Computed values

At the r2SCAN+rVV10 level, a P6₃/mmc vanadium aluminum carbide (0001)/Pn-3m cuprous oxide (111) junction (remark: this method failed a lab check: work of separation) shows a work of interfacial separation of 4.57 J/m2.
According to r2SCAN+rVV10, a R-3m boron suboxide (01-12)/I-4 CZTS(100) junction has a work of interfacial separation of 1.83 J/m2, a shortest film–substrate distance of 1.83 Å and an interfacial dipole energy of 0.243 eV.
At the r2SCAN+rVV10 level, Cm InGa3N4(010) [wurtzite (11-20)] on Pmc21 AlGaN2(100) [wurtzite (11-20)] shows a work of interfacial separation of 4.76 J/m2, a shortest film–substrate distance of 1.84 Å and an interfacial dipole energy of 0.0240 eV.
At the r2SCAN+rVV10 level, a Pm-3m cobalt aluminide (110)/P6₃/mmc silver cobalt oxide (10-10) junction (remark: this method failed a lab check: work of separation) shows a work of interfacial separation of 2.73 J/m2.